Computed values

Task: estimate the DFT (PBEsol) result for a neutral platinum antisite on the arsenic site in As1 Pt1 Sb1 (P213) (pure-element reservoirs, 48-atom supercell).
Answer: formation energy 1.84 eV

Task: estimate the r2SCAN meta-GGA result for a neutral Au vacancy in Ba2AgAuAs2 (P-6m2) (24-atom cell, from the pure elements).
Answer: formation energy 0.90 eV

Q: What does r2SCAN meta-GGA give for a neutral vacancy on the molybdenum sublattice (8-fold site) in Cu1 Mo4 Nb5 (P4/mmm) (pure-element reservoirs, 40-atom supercell)?
A: The formation energy is 3.05 eV.

Task: estimate the DFT (PBEsol) result for a neutral tin antisite on the sulfur site (site 4 of 4) in Pt2 S8 Sn1 Ti1 (P2/m) (pure-element reservoirs, 24-atom supercell) (remark: doubtful: it includes the strain energy of another functional's geometry).
Answer: formation energy 0.93 eV

Task: estimate the BLYP result for a neutral vacancy on the silicon sublattice (site 3 of 5) in Si3 Sn1 (P-4m2) (24-atom supercell, Sn-rich conditions) (remark: doubtful: it includes the strain energy of another functional's geometry).
Answer: formation energy 1.80 eV

Q: What does r2SCAN-L give for a neutral palladium antisite on the nickel site in Ge1 Ni3 Pd1 Si3 (R3) (pure-element reservoirs, 32-atom supercell) (remark: doubtful: it includes the strain energy of another functional's geometry)?
A: The formation energy is 0.31 eV.

Q: What does r2SCAN+SOC give for a neutral Cu-on-Zn antisite (site 3 of 4) in Ru2CuZn9 (P4/mmm) (48-atom cell, from the pure elements) (remark: doubtful: it includes the strain energy of another functional's geometry)?
A: The formation energy is 0.20 eV.

Q: What does HSE06 hybrid DFT give for a neutral vacancy on the tungsten sublattice in O7 W1 Y3 (C2221) (pure-element reservoirs, 44-atom supercell) (remark: doubtful: it includes the strain energy of another functional's geometry)?
A: The formation energy is 6.16 eV.

Task: estimate the HSE06 hybrid DFT result for a neutral silicon antisite on the tungsten site in C5 Si2 Ti2 W1 (R3m) (pure-element reservoirs, 40-atom supercell) (remark: doubtful: it includes the strain energy of another functional's geometry).
Answer: formation energy -1.02 eV

Task: estimate the SevenNet-0 (machine-learned potential) result for a neutral vacancy on the antimony sublattice (8-fold site) in Mg4 Rb1 Sb3 (P4/mmm) (pure-element reservoirs, 32-atom supercell).
Answer: formation energy 2.12 eV

Task: estimate the PET-MAD-S 1.6 (machine-learned potential) result for a neutral gallium antisite on the indium site (site 1 of 3) in Ga1 In3 N6 Sc2 (P3m1) (pure-element reservoirs, 36-atom supercell).
Answer: formation energy -0.19 eV

Q: What does r2SCAN+rVV10 give for a neutral vacancy on the silicon sublattice in Ca1 Fe2 Si2 (I4/mmm) (pure-element reservoirs, 25-atom supercell) (remark: doubtful: it includes the strain energy of another functional's geometry)?
A: The formation energy is 2.42 eV.

Task: estimate the HSE06 hybrid DFT result for a neutral indium antisite on the gallium site (site 4 of 5) in Al2 Ga5 In1 P8 (Pm) (pure-element reservoirs, 32-atom supercell) (remark: doubtful: it includes the strain energy of another functional's geometry).
Answer: formation energy 0.58 eV

Q: What does HSE06 hybrid DFT give for the neutral hafnium self-interstitial in Hf6 Ir5 Rh1 (P-1) (pure-element reservoirs, 24-atom supercell) (remark: doubtful: it includes the strain energy of another functional's geometry)?
A: The formation energy is 5.90 eV.

Task: estimate the MACE-MPA-0 (machine-learned potential) result for a neutral vacancy on the hafnium sublattice in Ag1 Hf2 Nb1 (P4/mmm) (pure-element reservoirs, 32-atom supercell).
Answer: formation energy 2.48 eV

Task: estimate the PET-OMat-S (machine-learned potential) result for a neutral vacancy on the iron sublattice (site 1 of 5) in Fe4 Ni3 (P-1) (28-atom supercell, Fe-rich conditions).
Answer: formation energy 1.45 eV